[PBE] PtPd7Si4 (space group Pmm2), in the unit cell of PtNi7Si4: density of states within about 0.4 eV of the Fermi level = 0.328 states/eV per atom
[PBEsol] HfSiC2 (space group P63mc): elastic Debye temperature = 393.7 K
[PET-MAD-S 1.6 (machine-learned potential)] Cs2MgH2F2 (space group I4/mmm), +1.5% uniaxial strain along [001]: energy relative to the unstrained cell = 0.360 meV/atom, uniaxial stress, positive in tension = 0.406 GPa
[PET-OMat-S (machine-learned potential)] YAg3B (space group Pm-3m): bulk modulus = 97 GPa